Simulation summary

Mg4SSeTe2 (space group P3m1, No. 156) was studied in MACE-MPA-0 (machine-learned potential), where its elastic constant C<sub>44</sub> equals 12.77 GPa, its VRH Poisson's ratio equals 0.348, its polycrystalline longitudinal sound velocity equals 4.434 km s⁻¹, its polycrystalline transverse sound velocity equals 2.139 km s⁻¹ and its Debye temperature from elastic constants equals 231.2 K.
Within PET-OMat-S (machine-learned potential), Hg<sub>7</sub>S<sub>6</sub>Se (space group Imm2, no. 44) (remark: without LO-TO splitting) is found to have a highest phonon wavenumber at q = 0 (without LO–TO splitting) of 256 cm-1.